When BaMnF6 (R-3m, No. 166) is calculated with HSE06, the theoretical band gap is 5.23 eV. We ran HSE06 on the (001) surface of SrCaInN (Cmcm) (4.9 Å film) (remark: doubtful) and found that its theoretical band gap is 0.35 eV.